Simulation summary

[PW91] (0 1 0)-oriented Zr2SiGe surface (P21/m), thickness t = 7.7 Å (remark: doubtful: it includes the strain energy of another functional's geometry): surface energy γ = 1.67 J m-2
[PW91] (0 1 0)-oriented chalcostibite copper antimony disulfide surface, thickness t = 9.6 Å: surface energy γ = 0.33 J m-2
[PET-OMat-S (machine-learned potential)] Sn2SeTe (C2/m), (100) surface, 7.1 Å film: surface energy γ = 0.27 J m-2
[DFT (LDA)] (11-20)-oriented InGaSbBi surface (R3m), thickness t = 9.1 Å: surface energy γ = 0.46 J m-2
[DFT (PBE)] (10-10)-oriented Ga2InScO6 surface (P-3m1), thickness t = 5.7 Å (remark: doubtful: it includes the strain energy of another functional's geometry): surface energy γ = 0.72 J m-2
[DFT (r2SCAN)] (0001)-oriented SnCu3 surface (P63/mmc), thickness t = 8.5 Å: surface energy γ = 1.02 J m-2
[PET-OMAD-S (machine-learned potential)] (1 1 0)-oriented zinc-blende magnesium selenide surface (F-43m), thickness t = 16.8 Å: surface energy γ = 0.48 J m-2
[DFT (PBE)] LiGa3 (Pm-3m), (111) surface, 4.6 Å film: surface energy γ = 0.47 J m-2
[SevenNet-l3i5 (machine-learned potential)] CoNiB (Ima2), (010) surface, 7.4 Å film: surface energy γ = 3.13 J m-2
[DFT (LDA)] (11-20)-oriented β-sodium disulfide surface, thickness t = 6.8 Å (remark: doubtful: it includes the strain energy of another functional's geometry): surface energy γ = 0.53 J m-2
[MACE-MPA-0+D3(BJ) (machine-learned potential)] orthorhombic MgGeN2 (Pna21), (100) surface, 11.0 Å film: surface energy γ = 2.10 J m-2
[MACE-MPA-0 (machine-learned potential)] ThSb (Fm-3m), (001) surface, 12.6 Å film: surface energy γ = 0.63 J m-2